DFT results

With LDA, we obtain for a tetragonal ordered Sc0.5In0.5N(110) slab [P4/mmm] (4.6-Å-thick slab) an ionization potential (IP) of 4.02 eV.
Calculations on a monoclinic copper germanium sulfide(010) slab [Cc] (11.1-Å-thick slab) with r2SCAN yield an ionization potential (IP) of 5.20 eV.
With PBE, we obtain for a zinc blende indium antimonide(110) slab (11.7-Å-thick slab) an ionization potential (IP) of 4.52 eV. Experiment gives the (110) surface of InSb (F-43m) an ionisation energy of 4.77 eV (single crystal, (110) face, photoelectric threshold).
Calculations on a sheet of Bi2Br3I3 [Cm] (1 layer) with PBE0@PBE (remark: doubtful) yield an ionization potential (IP) of 7.57 eV.
With HSE06@PBE, we obtain for the (001) facet of villiaumite (sodium fluoride) (11.6-Å-thick slab) an ionization potential (IP) of 8.63 eV.
Calculations on a sheet of YBi2SbS6 [Cm] (1 layer) with vdW-DF-C09 (remark: doubtful) yield an ionization potential (IP) of 5.96 eV.
With SCAN, we obtain for I substituting for Se (site 1 of 3) in a sheet of As2Se3 (16.7% I) (remark: doubtful) an ionization potential (IP) of 4.56 eV.
With optB88-vdW, we obtain for a trigonal Cd2HgSeTe2(11-20) slab [P3m1] (9.0-Å-thick slab) an ionization potential (IP) of 5.48 eV.